Simulation summary

Compound & Symmetry & System & Method & Remark & Result \\
\hline
beryllium selenide & P-3m1, no. 164 & - & rev-vdW-DF2 & - & energy relative to zinc blende 106.2 meV atom⁻¹ \\
TiRu$_5$Al$_4$ & P4/mmm, no. 123 & - & PET-MAD-S 1.6 (machine-learned potential) & without LO-TO splitting & highest phonon wavenumber at q = 0 (without LO–TO splitting) 361 1/cm \\
InGeCrF6 & P3 & - & PBEsol+SOC & - & maximum local spin moment 2.815 μB; largest orbital moment magnitude on any atom 0.041 μB \\
Ba2InO3Cl & P4/nmm & - & r2SCAN+D3(BJ) & - & total (electronic + ionic) dielectric constant 18.1 \\
LaRu$_2$Ge$_2$N & Fmmm, no. 69 & - & r2SCAN+rVV10+SOC & - & electronic density of states near the Fermi level (within about 0.4 eV) 0.492 states/eV per atom \\
M-type LuTaO4 & C2/c & - & HSE06 & - & calculated band-gap energy 5.65 eV \\
ordered Mg$_{0.5}$Hg$_{0.5}$SnAs$_{1.5}$P$_{0.5}$ & P1, no. 1 & (001) in-plane biaxial strain of +0.75% & r2SCAN & - & volume 27.5 A^3/atom \\
chalcopyrite magnesium silicon arsenide & - & - & r2SCAN+rVV10 & - & volume 23.2 A^3/atom \\
Ge2Si & I-4m2 & - & r2SCAN & - & unit cell dimension a 3.954 Å; c 16.72 Å; crystal density 4.405 g/cc; average nearest-neighbor distance 2.412 Å; min. Si–1NN distance 2.404 Å; longest Si bond length in the first coordination shell 2.409 Å \\
SrIr$_2$As$_2$ & I4/mmm, no. 139 & - & HISS & - & calculated band-gap energy 0.00 eV \\
CsNaMoCl$_6$ & P312, no. 149 & +2.4% biaxial strain parallel to (0001), zero out-of-plane strain & PBEsol+DMFT & - & highest long-lived on-site d-electron moment in the paramagnetic (PM) phase 1.863 μB; largest unscreened (instantaneous) d-shell local moment 2.254 μB \\
Al5PAs2Sb2 & Imm2 & - & PBEsol & doubtful & mean high-frequency relative permittivity 10.48; orientationally averaged refractive index in the long-wavelength limit 3.237 \\
TiVCu$_2$Ge$_4$ & P4mm, no. 99 & - & LDA & doubtful: it includes the strain energy of another functional's geometry & formation enthalpy -0.31 eV per atom \\
nickel digermanide & Pnnm, no. 58 & - & r2SCAN & - & volume 15.3 A^3/atom \\
Mn$_5$Sn & Cmmm, no. 65 & - & PBEsol & - & incompressibility 198 GPa \\
Sc$_2$Ti$_4$O$_{11}$ & C2/m, no. 12 & - & AM05 & doubtful & electron effective mass m* 2.02 m_0 \\